crystal	symmetry	system	theory	remark	net spin magnetic moment per cell [μ_B]	maximum site-projected spin moment [μ_B]
tetragonal HfSrO3	-	tungsten substituting for hafnium, 1 in 6	v2-sregTM	-	2.045	1.341
ordered Cs0.5K0.5NaTe	C2/m, No. 12	mercury substituting for sodium, 1 in 8	DD-r2SCANH	doubtful	0.500	0.109
B4PAsSb2	R3m, No. 160	neutral antimony vacancy defect (site 2 of 2), 32-atom cell	mBJ	-	1	0.336
Ba3SiO5	P-43m	Bi substituting for Si, 1 in 4	DFT (LDA)	-	0.999	0.158
ZnCaAsCl	-	sulfur substituting for chlorine in a sheet, 1 in 8	DFT-r2SCAN	doubtful: the moment doesn't fit the electron count, so bands are partly filled on this k-mesh	0.556	0.055
SnFeMnTa	F-43m, No. 216	neutral manganese vacancy defect, 32-atom cell	DFT-r2SCAN	doubtful: the moment doesn't fit the electron count, so bands are partly filled on this k-mesh	30.55	3.041
Bi4Sc2Ba3	C2/m, No. 12	neutral scandium antisite on the bismuth site (3-fold site), 27-atom cell	DFT-PBEsol	doubtful: the moment doesn't fit the electron count, so bands are partly filled on this k-mesh	2.263	0.609
TaAgO3	R-3c, No. 167	zirconium substituting for tantalum, 1 in 8	TPSS	doubtful: the moment doesn't fit the electron count, so bands are partly filled on this k-mesh	0.520	0.033
cubic V2HfO7	Pa-3, No. 205	germanium substituting for vanadium, 1 in 8	SCAN+rVV10	-	1	0.113
alpha-B	R-3m, No. 166	sulfur on a lattice site (7-fold site), 8.33% S	DFT-r2SCAN	-	1	0.320
ordered In0.625Al0.375P0.375As0.625	Pm, No. 6	neutral phosphorus vacancy defect (next to 1 Al and 3 In), 32-atom cell	DFT-r2SCAN	doubtful	0.333	0.037
FeLaBaO4	I4mm, No. 107	neutral lanthanum vacancy defect, 35-atom cell	DFT-HSE06	-	22	3.840
In2CdO4	I4_1/amd, No. 141	platinum substituting for indium, 1 in 8	DFT-HSE06	doubtful	0.250	0.115
vacancy-ordered double perovskite Cs2TeBr6	-	neutral bromine vacancy defect, 36-atom cell	BEEF-vdW	-	1	0.322
Fe2O3	R-3c, No. 167	beryllium substituting for iron, 25% Be	DFT-HSE06	-	4	1.388
SrInP	P3m1	neutral P vacancy, 27-atom cell	DFT-HSE06	doubtful	0.250	0.013